Simulation summary

Within rev-vdW-DF2, Al(Me-amd)(CH3)2 adsorbed on Cu(111) (Me-amd: N,N'-dimethylacetamidinate) is found to have a shortest bond from adsorbate Al to surface Cu of 2.61 Å, a shortest bond from adsorbate N to surface Cu of 2.02 Å, a Al-C bond length within the adsorbate of 1.99 Å, a Al-N bond length within the adsorbate of 2.01 Å, a longest C-N bond length within the adsorbate of 1.48 Å and a C-C bond length within the adsorbate of 1.51 Å.